DFT results

A (110) surface slab of MoRu₃Si₂ (thickness ≈ 8 Å, indices referred to the ordered cell, Co substituted for the outermost Ru) was studied in HSE06, where its DOS near EF (about ±0.2 eV) equals 0.417 states/eV per atom. Cu₄Zn₄Al (I4/mmm) was studied in MS-PBEl, where its DOS near EF (about ±0.2 eV) equals 0.223 states/eV per atom. the (110) Ti₃RhZn₂ surface (P4mm) (8.8 Å thick) was studied in HSE12s+SOC, where its DOS near EF (about ±0.2 eV) equals 0.639 states/eV per atom. The (100) surface of V3Co7 (C2/m) (18.6 Å film) was studied in PBEsol (remark: doubtful: the cells may be in different spin or electronic states, so their differences needn't come from the stated change), where its DOS near EF (about ±0.2 eV) equals 1.006 states/eV per atom.